Calculated properties

4H-CSi, defect pair of a substitutional Ga impurity at the Si site and a C-on-Si antisite defect, ground-state structure at each charge state q / HSE06 (remark: not checked against measurements) / defect relaxation volume for q = 0: -5.7 Å3 / rate of change of formation energy with (001) in-plane biaxial tensile strain at charge 0: 180 meV/% / strain sensitivity of the defect formation energy under [100] uniaxial tensile stress, signed minimum over orientations (q = 0): 30 meV/% / strain sensitivity of the defect formation energy under [100] uniaxial tensile stress, signed maximum over orientations (q = 0): 91 meV/%
GaN, defect pair of a vacancy on the Ga sublattice and a substitutional Zn impurity at the Ga site, total magnetization (μB): 1 for q = +1, 0 for q = 0 / HISS + one-dimensional multiphonon theory with HSE06 coupling (remark: the same atoms are lower as another defect; from an extrapolated curve; such values missed their lab check badly, and real capture can be far faster) / hole-capture cross section of the 0 charge state at room temperature, direct multiphonon process: 3.4e-17 cm²
AlN, substitutional Ni impurity at the Al site, charge -2, spin 1/2, about Cs symmetry, nucleus: N with 3 Al at 1.81 to 1.83 Å and 1 Ni at 2.07 Å, 2.07 Å from the atom with the most spin, mean of 2 alike / DD-PBE0 on HSE06 geometries / isotropic part of the nitrogen-14 hyperfine tensor: 2.31 MHz / ¹⁴N anisotropic hyperfine constant b (A∥ = a + 2b): 1.03 MHz / Voronoi atomic spin population ρ: 0.011 electrons
reaction Ru(dmpd)2* + O* → Ru(CH3C(CH)CHC(CH2)CH3)(dmpd)* + OH* on Ru(0001) precovered with 5.0 O per nm², 1.59 nm² cell, dmpd: 2,4-dimethylpentadienyl / rev-vdW-DF2 (remark: this method missed its lab check on clean surfaces' barriers) / E_act vs. separately adsorbed reactants: 1.15 eV
Ga vacancy with added H near the interface of Al2O3 on GaN(0001), in the GaN, 0.8 Å away from interface 1 with Al2O3, gallium face (0001) / HISS (remark: one site in one model; includes a wider rearrangement of the stack; not checked against measurements) / H binding energy at fixed charge state q = -2 (free-atom reference, positive = bound): 4.87 eV / binding energy relative to an isolated H atom with the Fermi level at the conduction band minimum of GaN (positive = bound): 3.53 eV
fluorinated α-phase Al2O3(0001) with 10.2 F per square nanometre, ligand transfer F* + Sn(acac)2 → acac* + SnF(acac), which hands acac to a top Al atom (originally bonded to 2 O and 2 F), surface unit cell of 1.37 nm² / r2SCAN+rVV10 (remark: the starting site has a lower form) / d(O–Al) of the new bond in the product: 1.81 Å
clean RuAl(110), ordered monolayer of the thiol C11H24S (R-SH → RS* + ½ H2, R = undecyl), grafting density 3.19 molecules/nm², 2 per simulation cell / rev-vdW-DF2 (remark: not checked against measurements; r2SCAN+rVV10's magnetism here may be an artefact) / SAM formation energy per molecule vs the unfunctionalized surface and gas-phase precursor (negative if exothermic): -2.99 eV / SAM formation energy per area vs the unfunctionalized surface and gas-phase precursor (favorable when negative): -9.5 eV/nm² / substrate workfunction (WF) before SAM deposition: 4.97 eV
SF6 on clean β-Si3N4(0001), not dissociated, surface concentration 0.67E14 cm-2 / r2SCAN+rVV10 (remark: not checked against measurements; the surface is metastable, as it has a lower form; at best metastable, as a reacted form is lower in r2SCAN+rVV10) / E_slab+ads − E_slab − E_ads,free: -0.45 eV
non-crystalline CaMgSi2O6, reaction Ca-O + H2 → Ca-H + H-O of one molecule with one Ca-O bond, one representative 2.47 Å Ca–O bond, attacked Ca bonded to 5 O, leaving O bonded to 1 Si, 2 Mg and 1 Ca at 92°, 97° and 117° to the bond / transition-state theory on r2SCAN+rVV10 (remark: not checked against measurements; a learned potential made the glass; other bonds change too; the search is unsure in glasses with a metal; rough, as the saddle's unstable mode wasn't resolved; no tunnelling or back reaction) / decadic logarithm of the rate coefficient in s⁻¹ for a molecule in the site neighbouring the bond at 400 °C: -8.6 / decadic logarithm of the rate coefficient in s⁻¹ for a molecule in the site neighbouring the bond at 900 °C: 0.1
hydroxylated monoclinic HfO2(-111) slab carrying 2.3 bridging and 2.3 terminal OH groups per square nanometer, band of the symmetric Ga-C stretch of CH2 bonded to C and Ga (2 modes per cell) at the reacting site after the step O-H* + GaEt3 → O-GaEt2* + C2H6, 1.3 nm² supercell / rev-vdW-DF2 (remark: not checked against measurements; the product may have lower forms; less sure, as it couples to atoms that were held) / IR band intensity per simulation cell (electric field along the surface normal): 16 km/mol
(101)-oriented alpha-cristobalite SiO2 with a silanol number of 4.9 OH/nm2 (all single silanols), reaction O-H* + Ge2H6 → O-GeH3* + GeH4 (first ligand exchange; GeH3 = germyl), 1.63 nm² surface cell / transition-state theory on HSE06-D3(BJ)//r2SCAN+rVV10 (remark: r2SCAN+rVV10 missed its lab check on barriers) / log10(r/s⁻¹) per free site from the gas at 1 Torr and 100 °C: -19.5 / log10(r/s⁻¹) per free site from the gas at 1 Torr and 200 °C: -15.2 / log10(r/s⁻¹) per free site from the gas at 1 Torr and 300 °C: -12.4 / log10(r/s⁻¹) per free site from the gas at 1 Torr and 400 °C: -10.4 / log_10 k(100 °C) for barrier crossing by the adsorbed reactant (k in s⁻¹): -14.1 / log_10 k(200 °C) for barrier crossing by the adsorbed reactant (k in s⁻¹): -8.8
a-InGaZnO (In:Ga:Zn = 2:1:3), Zn atom (bonded to 4 O at 1.97 to 2.05 Å), pristine, quenched model 5 / HSE06 on r2SCAN geometries (remark: such values missed their lab check; a learned potential made the glass) / ⁶⁷Zn quadrupolar coupling constant C_Q: -10.8 MHz
a-InGaZnO (In:Ga:Zn = 2:3:1), O atom (bonded to 1 In and 2 Ga; 3.44 Å from the defect) at an O vacancy (charge +2; the missing O was bonded to 1 In and 2 Ga; nearest metals Ga at 2.3 Å, Ga at 2.4 Å, In at 2.6 Å, Zn at 2.8 Å and Ga at 3.1 Å) / r²SCAN (remark: not checked against measurements; a learned potential made the glass; includes a lasting rearrangement of the glass; without the cell's charged background, about 0.2 eV higher per unit of positive charge; with the core hole its sign may differ) / initial-state chemical shift of the O 1s binding energy from its mean in the defect-free film: 0.10 eV / initial-state O 1s core-level shift (CLS) from the same atom's binding energy in the pristine structure: -0.03 eV
clean Ni(111), surface Ni atom (bonded to 9 Ni, and to Zn of the adsorbate; level with the adsorbate-free surface's top heavy atom; one of 3 alike) beside the adsorbed product of the step ZnEt2 → ZnEt* + Et*, coverage = 1.20/nm2 / PBEsol ΔSCF on r2SCAN+rVV10 geometries (remark: its lab check passed, but had no case like this; the product may have lower forms; about the mean of a spin-split line) / Ni 2p3/2 binding energy shift relative to the substrate peak: -0.20 eV
amorphous InGaZnO4 with 6.9 OH per nm², N atom (bonded to H, C and Si) of intact adsorbed SiH2(NHtBu)2, coverage 0.43 per nm² / r2SCAN on r2SCAN+rVV10 geometries (remark: one small patch, and a learned potential made the glass; the surface is metastable, as it has a lower form; a bond of the surface opens) / ground-state partial charge on N from Bader analysis: -1.56 e / net Bader charge of the core-ionized nitrogen atom, core-hole charge included: -1.35 e / number of electrons gained by the adsorbate on core-hole formation from Bader analysis, which overestimates the charge transfer: 0.14
O₁ on bare anatase TiO2(101) / rev-vdW-DF2 (remark: not checked against measurements) / atomic adsorption energy with respect to the isolated atom (negative means binding): -2.465 eV